atomic I adsorbed on Si-terminated MnP-type RhSi(011) (axes b < a < c) precovered with 8.2 I per nm², 1.58 nm² cell by rev-vdW-DF2 (remark: the layer rearranges into a higher form than its reference, and a lower one may exist) → shortest interfacial I–Rh bond, adsorbate I to surface Rh 2.66 angstrom